As measured, Tl2Te3 (C2/c) has a band gap of 0.7 eV. According to HSE06, Tl2Te3 (space group C2/c) has a calculated band gap of 0.91 eV.